Computed values

Y3PbC (space group Pm-3m) / LDA / average DOS within approximately ±0.2 eV of the Fermi level 0.474 states/eV per atom
CoPdNi3 (space group Imm2), +2.4% uniaxial strain along [001], other dimensions held / PBEsol / average DOS within approximately ±0.2 eV of the Fermi level 1.402 states/eV per atom / spin polarisation of the electronic states near the Fermi level -76.73 % / largest local spin magnetic moment μ_spin 1.826 μ_B / ΔE vs. the undeformed cell 6.453 meV per atom / axial stress under uniaxial loading (tensile positive) 7.507 GPa
CuTa2W5 (space group Pm) / PBEsol / average DOS within approximately ±0.2 eV of the Fermi level 0.533 states/eV per atom
ScRh4In3 (space group Pmmm), uniaxial strain ε = +3% along [010] / PBEsol / average DOS within approximately ±0.2 eV of the Fermi level 0.327 states/eV per atom / ΔE vs. the undeformed cell 6.618 meV per atom / axial stress under uniaxial loading (tensile positive) 4.495 GPa
PdAu2In (space group P3m1), uniaxial strain ε = -1.5% along [11-20] / WC / average DOS within approximately ±0.2 eV of the Fermi level 0.356 states/eV per atom / ⟨v_F⟩ 7.506 10⁵ m/s / ΔE vs. the undeformed cell -0.086 meV per atom / axial stress under uniaxial loading (tensile positive) -0.013 GPa
Ni3Sn4 (space group C2/m), uniaxial strain ε = -1.2% along [100] / SG4 (remark: doubtful: the average over energy may be far from the value at the Fermi level itself, and can even change the other way) / average DOS within approximately ±0.2 eV of the Fermi level 0.409 states/eV per atom
La2CoAg (space group P2_1/m), uniaxial strain ε = -1.5% along [010] / r2SCAN / average DOS within approximately ±0.2 eV of the Fermi level 0.713 states/eV per atom
YNi4Ga2Al (space group R-3m) / PBEsol+SOC / average DOS within approximately ±0.2 eV of the Fermi level 0.492 states/eV per atom
AgZn5 (space group P4/mmm) / PBEsol / average DOS within approximately ±0.2 eV of the Fermi level 0.270 states/eV per atom
PbBiTe3 (space group P2_1/m), lattice fixed to that of GeBiTe3 / LDA / average DOS within approximately ±0.2 eV of the Fermi level 0.495 states/eV per atom
Ca4Zn2N2BiSb (space group P4/mmm) / TM / average DOS within approximately ±0.2 eV of the Fermi level 0.098 states/eV per atom
Cu2CoAl4 (space group P4/mmm) / r2SCAN / average DOS within approximately ±0.2 eV of the Fermi level 0.397 states/eV per atom / Voigt–Reuss–Hill shear modulus 75.05 GPa / Hill Young's modulus E_H 189.8 GPa / C11 256.2 GPa / C12 41.86 GPa / C13 99.63 GPa
LaRhPdSbAs (space group P4/nmm), -4.5% biaxial strain in the (001) plane / r2SCAN (remark: doubtful) / average DOS within approximately ±0.2 eV of the Fermi level 0.408 states/eV per atom / ΔE vs. the undeformed cell 46.76 meV per atom
SrNi2Ga2 (space group I4/mmm), lattice fixed to that of SrNi2Si2 / r2SCAN / average DOS within approximately ±0.2 eV of the Fermi level 0.686 states/eV per atom
FeCoNi2 (space group I4/mmm) / optPBE-vdW / average DOS within approximately ±0.2 eV of the Fermi level 0.649 states/eV per atom / ⟨v_F⟩ 3.461 10⁵ m/s / spin polarisation of the electronic states near the Fermi level -51.79 % / largest local spin magnetic moment μ_spin 2.719 μ_B
Sr2HfRuO6 (space group C2/m), at p = 10 GPa / r2SCAN / average DOS within approximately ±0.2 eV of the Fermi level 0.260 states/eV per atom / spin polarisation of the electronic states near the Fermi level -100 % / largest local spin magnetic moment μ_spin 1.442 μ_B